First-principles data

Q: What does PET-OMat-S+D3(BJ) (machine-learned potential) give for InScN2 (R3m, rhombohedral)?
A: The ΔHf is -0.89 eV per atom.